First-principles data

Calculations on neutral V_Al (site 3 of 3) in intermetallic TiTaAl6 in Cmmm (32-atom supercell) with rSCAN yield a DOS within ~0.4 eV of EF of 0.398 states/eV per atom.
Calculations on neutral Vac_Nb (site 2 of 2) in Nb4VS8 (niobium vanadium sulfide) in P63/mmc (26-atom supercell) with DFT (PBEsol) (remark: doubtful) yield a DOS within ~0.4 eV of EF of 0.478 states/eV per atom and a spin polarisation of the electronic states near the Fermi level of 32.05 %.
With DFT (PBE), we obtain for ThCr2Si2-type BaRu2As2 in I4/mmm a DOS within ~0.4 eV of EF of 0.397 states/eV per atom.
Calculations on Ga13C2 (gallium carbide) in R-3m with DFT (PBEsol) (remark: doubtful) yield a DOS within ~0.4 eV of EF of 0.245 states/eV per atom.
With DFT (PBEsol), we obtain for Bi_Sn in kesterite-type Cu2NiSnSe4 (sublattice concentration 1/4) a DOS within ~0.4 eV of EF of 0.611 states/eV per atom.
With rev-vdW-DF2, we obtain for neutral W_Se (next to 3 W) in TaWSe4 (tantalum tungsten selenide) in P-6m2 (24-atom supercell) a DOS within ~0.4 eV of EF of 0.518 states/eV per atom.
With vdW-DF-C09, we obtain for Ni_Co in MnCo2Ge (manganese cobalt germanide) in Fm-3m (25% Ni doping) a DOS within ~0.4 eV of EF of 0.592 states/eV per atom, a net magnetic moment of the simulation cell (spin only) of 9.996 μ_B and a largest local magnetic moment (spin contribution) of 3.103 μ_B.
With DFT (PBE), we obtain for CuZr2Sb3 (copper zirconium antimonide) in P-4m2 a DOS within ~0.4 eV of EF of 0.590 states/eV per atom.